DFT results

At the ωB97X-D3(BJ) level, gaseous GaF2(OH)⁺ (doublet, cation of: difluoro(hydroxo)gallium) shows a ZPE of 0.424 eV, a smallest harmonic wavenumber of 116 cm-1 and a highest harmonic frequency of 3591 cm-1.
According to ωB97X-D3(BJ), gaseous HfCl3(NSi2H6) (name: trichloro(disilylamido)hafnium) has a ZPE of 1.673 eV.
According to ωB97X-D3(BJ), gaseous TaCl4(OMe) (name: tetrachloro(methoxo)tantalum) has a ZPE of 1.303 eV.
According to ωB97X-D3(BJ), gaseous Mo(NtBu)F (name: (tert-butylimido)fluoromolybdenum) has a ZPE of 3.508 eV.
According to ωB97X-D3(BJ), gaseous SiF2(NHtBu) (name: (tert-butylamido)difluorosilicon) has a ZPE of 3.955 eV.
According to ωB97X-D3(BJ), gaseous InBr3⁺ (doublet, cation of: indium tribromide) has a ZPE of 0.062 eV.
At the ωB97X-D3(BJ) level, gaseous SiH2(SMe2)⁺ (doublet, cation of: (dimethyl sulfide)dihydridosilicon) shows a ZPE of 2.564 eV.
According to ωB97X-D3(BJ), gaseous BH2Br⁺ (doublet, cation of: bromoborane) has a ZPE of 0.495 eV.
At the ωB97X-D3(BJ) level, gaseous SeCl3⁺ (singlet, cation of: selenium trichloride) shows a ZPE of 0.122 eV.
At the ωB97X-D3(BJ) level, gaseous RuF2 (name: ruthenium difluoride) shows a ZPE of 0.095 eV.
According to ωB97X-D3(BJ), gaseous TeO2⁺ (doublet, cation of: tellurium dioxide) has a ZPE of 0.118 eV.
At the ωB97X-D3(BJ) level, gaseous BMe2Cl⁻ (doublet, anion of: chlorodimethylborane) (remark: the ion is at best metastable) shows a ZPE of 2.084 eV.
According to ωB97X-D3(BJ), gaseous SnCl(NH2)⁻ (doublet, anion of: amidochlorotin) has a ZPE of 0.681 eV, a smallest harmonic wavenumber of 133 cm-1 and a highest harmonic frequency of 3587 cm-1.
According to ωB97X-D3(BJ), gaseous SiH(CF3) (name: hydrido(trifluoromethyl)silicon) has a ZPE of 0.560 eV, a smallest harmonic wavenumber of 36 cm-1 and a highest harmonic frequency of 2124 cm-1.
At the ωB97X-D3(BJ) level, gaseous CFBrI2⁺ (doublet, rearranged, cation of: bromofluorodiiodomethane) shows a ZPE of 0.246 eV, a smallest harmonic wavenumber of 115 cm-1 and a highest harmonic frequency of 1181 cm-1.
According to ωB97X-D3(BJ), gaseous HfCl4(AsH3) (name: (arsine)tetrachlorohafnium) has a ZPE of 0.813 eV.
At the ωB97X-D3(BJ) level, gaseous FNO2⁺ (doublet, in loosely held pieces, cation of: nitryl fluoride) shows a ZPE of 0.343 eV.
According to ωB97X-D3(BJ), gaseous SiH(OEt)2 (name: diethoxohydridosilicon) has a ZPE of 4.099 eV.
At the ωB97X-D3(BJ) level, gaseous SbOCl (name: chlorooxoantimony) shows a ZPE of 0.094 eV.
According to ωB97X-D3(BJ), gaseous SiMe3(dmae)⁺ (doublet, cation of: (2-dimethylaminoethoxy)trimethylsilane) has a ZPE of 6.969 eV.
According to ωB97X-D3(BJ), gaseous CoI(CO)2⁺ (quartet, cation of: dicarbonyliodocobalt) (remark: a ground state's spin is unsure) has a ZPE of 0.426 eV, a smallest harmonic wavenumber of 44 cm-1 and a highest harmonic frequency of 2326 cm-1.
According to ωB97X-D3(BJ), gaseous Re(OH)3 (name: trihydroxorhenium) has a ZPE of 1.106 eV, a smallest harmonic wavenumber of 180 cm-1 and a highest harmonic frequency of 3806 cm-1.
According to ωB97X-D3(BJ), gaseous BCl(OH)2⁺ (doublet, cation of: chlorodihydroxyborane) has a ZPE of 0.897 eV, a smallest harmonic wavenumber of 200 cm-1 and a highest harmonic frequency of 3836 cm-1.
According to ωB97X-D3(BJ), gaseous Co(CO)2(NO)(NCMe)⁺ (doublet, cation of: (acetonitrile)dicarbonyl(nitrosyl)cobalt) has a ZPE of 1.885 eV.